Simulation summary

According to r2SCAN+rVV10, Ca2BiF (space group Cmcm) has a computed band gap of 0.89 eV.